First-principles data

r2SCAN run on ZrSi2 (Cmcm), free-standing 1.83 nm thick (001) film, 10 atomic layers, 300 K, current along [100] (remark: not checked against measurements) finished: ballistic conductance per width = 5.85 G₀/nm, ballistic conductance per cross-sectional area = 0.247 ×10¹⁵ S/m², ratio to the bulk's ballistic conductance per area = 0.746, ratio to the bulk's conductivity (at the same constant relaxation time) = 0.465
PBEsol on rescaled r2SCAN geometries run on intermetallic Pt2Al3 (P-3m1, no. 164), freestanding (10-10) thin film (t = 0.44 nm), 4 atomic layers, both faces Al-terminated, 300 K, current along [1-210] (remark: not checked against measurements; very sensitive to the Fermi level) finished: ballistic conductance per width = 2.36 G₀/nm, ballistic conductance per cross-sectional area = 0.418 ×10¹⁵ S/m², ratio to the bulk's ballistic conductance per area = 0.862, ratio to the bulk's conductivity (at the same constant relaxation time) = 0.519
r2SCAN run on niobium silicide NbSi2 (P6_222, no. 180), freestanding (10-11) thin film (t = 0.43 nm), 11 atomic layers, both faces Si-terminated and cut 0.67 Å above the next Si layer, 300 K, current along [11-2-3] (remark: not checked against measurements; the relaxation wasn't fully converged; magnetic here, unlike the bulk, perhaps spuriously; functionals differ widely on its moments; very sensitive to the Fermi level) finished: ballistic conductance per width = 0.789 G₀/nm, ballistic conductance per cross-sectional area = 0.142 ×10¹⁵ S/m², ratio to the bulk's ballistic conductance per area = 0.386, ratio to the bulk's conductivity (at the same constant relaxation time) = 0.129, share of the ballistic conductance in the majority spin channel = 47 %
PBEsol on rescaled r2SCAN geometries run on Cu2Al3 (P-3m1), free-standing 1.84 nm thick (10-10) film, 16 atomic layers, both faces Al-terminated, 300 K, current along [1-210] (remark: not checked against measurements) finished: ballistic conductance per width (Fermi level shifted by -0.2 eV) = 14.0 G₀/nm, ballistic conductance per width (Fermi level shifted by -0.1 eV) = 13.7 G₀/nm, ballistic conductance per width (Fermi level shifted by +0.1 eV) = 14.7 G₀/nm, ballistic conductance per width (Fermi level shifted by +0.2 eV) = 14.3 G₀/nm